Calculated properties

1. AuAlSn2 (P-3m1): r2SCAN (remark: doubtful: it includes the strain energy of another functional's geometry) E_form 0.0 eV atom⁻¹
2. K2BiNbO6 (P4/mmm), at a pressure of 10 GPa: PET-MAD-S 1.6 (machine-learned potential) atomic volume 13 Å3/atom